Calculated properties

PBE+D3(BJ) run on InSe, two-dimensional structure finished: E_vac − E_VBM = 6.00 eV
PBEsol+D3(BJ) run on SnS2, two-dimensional structure, two monolayers stacked with a 180° twist, sulfur above tin finished: E_vac − E_VBM = 7.04 eV